Compound & Case & Theory & Remark & Zn 2p ⟨ΔEb⟩ over 11 Zn sites (zero at the mean Zn binding energy of the film without defects) [eV] & Minimum Zn 2p core-level shift (CLS) across 11 Zn sites, referenced to the mean Zn binding energy in the defect-free film [eV] & Shift in Zn 2p core-electron binding energy (ΔCEBE) from the Zn average of the film without defects, maximum of 11 zinc sites [eV] & Site-to-site variation (1σ) in the Zn 2p core-level shift across the 11 sites where the atom in question is Zn [eV] \\
\hline
a-InGaZnO4 obtained at a quenching rate of 3 K ps⁻¹ & metal with a share of the trapped electrons at an O vacancy (charge 0) & HSE06 ΔSCF on r²SCAN geometries & not checked against measurements; a learned potential made the glass; some sites may ionize in a larger cell; some sites include a lasting rearrangement of the glass & -0.11 & -0.51 & 0.22 & 0.27 \\